DFT results

We ran DFT (LDA) on Ga on the Al site in Al$_{3}$Fe$_{2}$Si (space group Fd$\bar{3}$m) (1 out of 12) and found that its density of states within about 0.4 eV of the Fermi level is 0.585 states/eV per atom.
We ran DFT (PBEsol) on YNi5B2 (space group Immm) and found that its density of states within about 0.4 eV of the Fermi level is 0.532 states/eV per atom.